We ran r2SCAN with spin–orbit coupling on CB electrons in lead disulfide in I4/mcm, no. 140 (remark: The undoped crystal's own electrons and holes change the coefficient by 10 μV/K or more up to 10¹⁹ per cm³ at 300 K, up to 10¹⁹ at 600 K and up to 10²⁰ at 900 K, and the second set's often at heavier doping and lower temperature too. Those values hang on the gap, and on giving electrons and holes the same relaxation time. r2SCAN usually makes a gap too narrow. HSE06 gives these bands a gap of 0.25 eV) and found that its Seebeck coefficient at 900 K (doping 1e+18 per cm³) is -50 μV/K, its Seebeck coefficient at 900 K (doping 1e+19 per cm³) is -96 μV/K, its Seebeck coefficient at 900 K (doping 1e+20 per cm³) is -156 μV/K and its Seebeck coefficient at 900 K (doping 1e+21 per cm³) is -52 μV/K. When MnGa2SeS3 in P1, no. 1 (T = 300 K) is calculated with DFT-r2SCAN, the lattice thermal conductivity (a) is 7.8 W/(m K), the lattice thermal conductivity (b) is 8.0 W/(m K) and the lattice thermal conductivity (c) is 10 W/(m K). We ran DFT-r2SCAN on ZrMnP in Pnma, no. 62 and found that its compliances at 0 K (S11) is 4.37 1/TPa, its compliances at 0 K (S22) is 4.86 1/TPa, its compliances at 0 K (S33) is 4.60 1/TPa, its compliances at 0 K (S12) is -1.71 1/TPa, its compliances at 0 K (S13) is -0.52 1/TPa and its compliances at 0 K (S23) is -1.23 1/TPa. When BaYCuTe2Se in Cmcm (at 300 K) is calculated with r2SCAN+rVV10, the cubic forces at classical thermal displacements percent of harmonic is 21, the four phonon percent of heat carrying phonons scattering is 11 and the tunnelling percent of conductivity is 9. When ordered CuGaTe0.5Se1.5 in C2, no. 5 is calculated with r2SCAN with spin–orbit coupling (remark: The undoped crystal's own electrons and holes change the coefficient by 10 μV/K or more up to 10¹⁸ per cm³ at 600 K and up to 10¹⁹ at 900 K, and the second set's often at heavier doping and lower temperature too. Those values, of which some even have their sign reversed, hang on the gap, and on giving electrons and holes the same relaxation time. r2SCAN usually makes a gap too narrow. HSE06 gives these bands a gap of 1.22 eV), the undoped Seebeck coefficient with scattering by density of states (300 K) is -860 μV/K, the undoped Seebeck coefficient with scattering by density of states (600 K) is -419 μV/K and the undoped Seebeck coefficient with scattering by density of states (900 K) is -267 μV/K. When vanadium(IV) oxide in Pbca, no. 61 (T = 300 K) is calculated with r2SCAN+U (remark: These force constants put the top of the spectrum at 813 cm⁻¹, where frozen waves give 856, so the fit is doubtful), the frequency below which heat is carried in 100 nm grains (50%) is 129 cm-1 and the frequency below which heat is carried in 100 nm grains (90%) is 293 cm-1. When KScTeSe in R3m, no. 160 (T = 300 K) is calculated with r2SCAN+rVV10, the frequency below which heat is carried in 100 nm grains (50%) is 72 cm-1 and the frequency below which heat is carried in 100 nm grains (90%) is 155 cm-1. We ran r2SCAN+rVV10 on BiSbTe in Pnma, no. 62 (T = 300 K) and found that its median speed (heat carriers along the best direction) is 0.95 km/s and its median lifetime (heat carriers along the best direction) is 10 ps. When CuMnGaSe3 in Cm, no. 8 (T = 300 K) is calculated with DFT-r2SCAN, the median free path (heat carriers) is 96 nm, the median speed (heat carriers) is 2.1 km/s and the median lifetime (heat carriers) is 41 ps. We ran PBEsol with spin–orbit coupling on La2Rh2Au in Cmmm, no. 65 and found that its resistivity at 300 K (a) is 46 μΩ cm, its resistivity at 300 K (b) is 94 μΩ cm and its resistivity at 300 K (c) is 64 μΩ cm. When ordered LiNbSe0.5S1.5 in P3m1, no. 156 is calculated with DFT-r2SCAN, the highest phonon frequency is 453 cm-1, the highest longitudinal phonon frequency at gamma is 453 cm-1, the mean phonon frequency is 256 cm-1, the Debye temperature of the mean phonon frequency is 491 K, the widest phonon gap is 0 cm-1 and the zero point energy is 47.6 meV/atom. When CB electrons in La2HfN2S2 in I4/mmm, no. 139 is calculated with HSE06 with spin–orbit coupling, the highest power factor over relaxation time (300 K) is 8.0 ×10¹⁰ W/(m K² s), the highest power factor over relaxation time (600 K) is 22 ×10¹⁰ W/(m K² s) and the highest power factor over relaxation time (900 K) is 37 ×10¹⁰ W/(m K² s). We ran DFT-r2SCAN on CsCr5S8 in C2/m, no. 12 and found that its mean on site force constant (Cs) is 42 N/m, its mean on site force constant (Cr) is 181 N/m and its mean on site force constant (S) is 142 N/m. We ran r2SCAN+rVV10 and r2SCAN on Ag2ScGaSe4 in I-4, no. 82 and found that its elastic constant (C11) is 65.8 GPa, its elastic constant (C12) is 52.8 GPa, its elastic constant (C13) is 53.5 GPa, its elastic constant (C33) is 69.9 GPa, its elastic constant (C44) is 12.2 GPa and its elastic constant (C66) is 16.7 GPa. When Li4Zn(NH2)6 in C222_1, no. 20 is calculated with DFT-r2SCAN (remark: signs depend on the cell's orientation), the electrons' part of the Pockels coefficient (r63) is -0.62 pm/V, the electrons' part of the Pockels coefficient (r52) is -0.67 pm/V and the electrons' part of the Pockels coefficient (r41) is -0.62 pm/V. We ran r2SCAN with spin–orbit coupling on holes in the valence band of Sb3O4F in P2_1/c, no. 14 and found that its Seebeck coefficient at 300 K (doping 1e+18 per cm³) is 563 μV/K, its Seebeck coefficient at 300 K (doping 1e+19 per cm³) is 366 μV/K, its Seebeck coefficient at 300 K (doping 1e+20 per cm³) is 181 μV/K and its Seebeck coefficient at 300 K (doping 1e+21 per cm³) is 48 μV/K. When Sr2Zr7O16 in R-3, no. 148 is calculated with DFT-r2SCAN, the volume is 12.8 Å³/atom. We ran r2SCAN+rVV10 on SnTeSe4 in P2/m, no. 10 (remark: without LO-TO splitting) and found that its highest zone-center phonon is 243 cm-1. We ran DFT-r2SCAN on SnSbO4 in Cmmm, no. 65 and found that its highest phonon frequency is 725 cm-1, its mean phonon frequency is 335 cm-1, its Debye temperature of the mean phonon frequency is 644 K, its widest phonon gap is 0 cm-1, its zero point energy is 62.4 meV/atom and its isochoric specific heat at 298 K is 0.386 J/(g K). We ran r2SCAN with spin–orbit coupling on CB electrons in BeSnSb2 in I-42d, no. 122 (remark: The undoped crystal's own electrons and holes change the coefficient by 10 μV/K or more up to 10¹⁹ per cm³ at 300 K, up to 10¹⁹ at 600 K and up to 10²⁰ at 900 K, and the second set's often at heavier doping and lower temperature too. Those values, of which some even have their sign reversed, hang on the gap, and on giving electrons and holes the same relaxation time. r2SCAN usually makes a gap too narrow. HSE06 gives these bands a gap of 0.37 eV) and found that its Seebeck coefficient at 900 K (doping 1e+18 per cm³) is 3 μV/K, its Seebeck coefficient at 900 K (doping 1e+19 per cm³) is -33 μV/K, its Seebeck coefficient at 900 K (doping 1e+20 per cm³) is -163 μV/K and its Seebeck coefficient at 900 K (doping 1e+21 per cm³) is -97 μV/K. We ran r2SCAN+rVV10 on uranyl metaborate in C2/c, no. 15 (T = 300 K) and found that its frequency below which heat is carried in 100 nm grains (50%) is 103 cm-1 and its frequency below which heat is carried in 100 nm grains (90%) is 676 cm-1. We ran DFT-r2SCAN on Sc6Al2O in Fm-3m and found that its highest phonon frequency is 427 cm-1, its mean phonon frequency is 210 cm-1, its Debye temperature of the mean phonon frequency is 403 K, its widest phonon gap is 101 cm-1, its zero point energy is 39.1 meV/atom and its isochoric specific heat at 298 K is 0.601 J/(g K). We ran DFT-r2SCAN on ZnBeSe2 in I-42d, no. 122 and found that its isochoric specific heat at 298 K is 0.376 J/(g K). When Mg6Cu16Si7 in Fm-3m, no. 225 is calculated with DFT-r2SCAN, the plasma energy is 4.5 eV, the root mean square Fermi speed is 0.75 ×10⁶ m/s, the coupling weighted logarithmic mean phonon energy is 21 meV, the coupling weighted root mean square phonon energy is 26 meV, the lambda times mean square phonon energy is 140 meV² and the phonon energy below which half of lambda lies is 21 meV.